Calculated properties

## Hf2NiIr (space group P21/m)
DFT-r2SCAN results
absolute value of the nuclear quadrupole coupling constant of iridium: 494 MHz
max. NQR freq. (Ir): 247 MHz

## layered perovskite Ca3Ti2O7, Nb at the Ti position (Nb(Ti)), growth conditions giving the lowest defect formation energy
r2SCAN with HSE06 band edges results
remark: further charges may be stable
E_form (EF at midgap): -1.62 eV

## Cr2TiO4 (space group I41/amd, tetragonal)
r2SCAN + SOC results
Cr orbital magnetic moment (spin quantization axis along a): -0.012 μB

## C14H32Gd2O28 (space group P-1, triclinic)
r2SCAN + SOC results
Gd orbital magnetic moment (spin quantization axis along [1 −0.42 0.99]): 0.014 μB
Gd orbital magnetic moment (spin quantization axis along [1 0.59 0.07]): 0.013 μB